First-principles data

formula & symmetry & case & method & surface energy [J/m2] \\
\hline
NiSn3 & P63/m & (10-10) surface, 12.2 Å film & DFT (PBEsol) & 0.51 \\